Computed values

Rb2InGaAs2O (Cm, No. 8), under 1 GPa by r2SCAN-L (remark: doubtful) -> hole mass (harmonic mean over directions) 0.416 m_e